Simulation summary

Q: What does hybrid DFT (HSE06) give for ScAlN2 (space group P3m1) (+2.4% biaxial strain in the (0001) plane)?
A: The calculated direct band gap is 4.021 eV.

Task: estimate the WC result for L12 Ag3Au (space group Pm-3m) (remark: doubtful).
Answer: electronic density of states near the Fermi level (within about 0.2 eV) 0.314 states/eV per atom and mean Fermi velocity ⟨v_F⟩ 10.27 10⁵ m/s